N3 V1 Zn2 in Cmc21, orthorhombic was studied in DFT-r2SCAN, where its average Bader volume per Zn atom equals 10.4 Å^3, its average Bader volume per V atom equals 7.8 Å^3 and its average Bader volume per N atom equals 13.4 Å^3.
Within r2SCAN+U, Ag4 F9 Ni2 in C2/c, monoclinic is found to have an average Bader volume per Ag atom of 18.2 Å^3, an average Bader volume per Ni atom of 9.0 Å^3 and an average Bader volume per F atom of 13.3 Å^3.
Within DFT-r2SCAN, Au1 Mg5 Rh4 in P4/mmm, tetragonal is found to have an average Bader volume per Mg atom of 5.2 Å^3, an average Bader volume per Rh atom of 24.9 Å^3 and an average Bader volume per Au atom of 26.7 Å^3.
Within r2SCAN+U, F8 Mn3 O1 in P-1, triclinic is found to have an average Bader volume per Mn atom of 7.2 Å^3, an average Bader volume per O atom of 13.9 Å^3 and an average Bader volume per F atom of 13.3 Å^3.
Within r2SCAN+rVV10, C11H8N3NiS4 in P-1, triclinic is found to have an average Bader volume per Ni atom of 14.1 Å^3, an average Bader volume per C atom of 11.0 Å^3, an average Bader volume per N atom of 19.0 Å^3, an average Bader volume per H atom of 5.6 Å^3 and an average Bader volume per S atom of 27.7 Å^3.
Rb3AlAs2 in Ibam was studied in r2SCAN+rVV10, where its average Bader volume per Rb atom equals 31.5 Å^3, its average Bader volume per Al atom equals 8.5 Å^3 and its average Bader volume per As atom equals 48.6 Å^3.
Within DFT-r2SCAN, Mo2 W1 in C2/m, monoclinic is found to have an average Bader volume per W atom of 16.5 Å^3 and an average Bader volume per Mo atom of 15.3 Å^3.
Ag6 F1 Se2 in C2/m, monoclinic was studied in DFT-r2SCAN, where its average Bader volume per Ag atom equals 17.4 Å^3, its average Bader volume per Se atom equals 22.2 Å^3 and its average Bader volume per F atom equals 12.0 Å^3.
Within DFT-r2SCAN, Bi1 Ga1 O6 Se1 in P-31c, trigonal is found to have an average Bader volume per Bi atom of 17.7 Å^3, an average Bader volume per Ga atom of 6.9 Å^3, an average Bader volume per Se atom of 6.3 Å^3 and an average Bader volume per O atom of 12.9 Å^3.
Au8 Zn3 in C2/m, monoclinic was studied in DFT-r2SCAN, where its average Bader volume per Au atom equals 18.6 Å^3 and its average Bader volume per Zn atom equals 11.2 Å^3.
C10H11Cl5N2Re in P21/m, monoclinic was studied in r2SCAN+rVV10, where its average Bader volume per N atom equals 11.9 Å^3, its average Bader volume per H atom equals 5.7 Å^3, its average Bader volume per Re atom equals 13.1 Å^3, its average Bader volume per C atom equals 10.9 Å^3 and its average Bader volume per Cl atom equals 30.3 Å^3.
Within r2SCAN+rVV10, Cu1 Te3 Tl1 U1 in Cmcm, orthorhombic is found to have an average Bader volume per Tl atom of 30.6 Å^3, an average Bader volume per Cu atom of 16.0 Å^3, an average Bader volume per U atom of 22.2 Å^3 and an average Bader volume per Te atom of 38.5 Å^3.
Ba3PaV2O9 in Cm was studied in r2SCAN+U, where its average Bader volume per Ba atom equals 21.6 Å^3, its average Bader volume per Pa atom equals 14.8 Å^3, its average Bader volume per V atom equals 7.5 Å^3 and its average Bader volume per O atom equals 12.8 Å^3.
Within DFT-r2SCAN, Au2 Ca1 Ga2 in I4/mmm, tetragonal is found to have an average Bader volume per Ca atom of 14.7 Å^3, an average Bader volume per Au atom of 25.8 Å^3 and an average Bader volume per Ga atom of 17.9 Å^3.
Within r2SCAN+U, bastnaesite cerium carbonate fluoride is found to have an average Bader volume per Ce atom of 16.4 Å^3, an average Bader volume per C atom of 2.9 Å^3, an average Bader volume per O atom of 13.4 Å^3 and an average Bader volume per F atom of 12.0 Å^3.
Ni2AuGa2 in P4/mbm was studied in DFT-r2SCAN, where its average Bader volume per Ni atom equals 12.0 Å^3, its average Bader volume per Au atom equals 18.5 Å^3 and its average Bader volume per Ga atom equals 12.0 Å^3.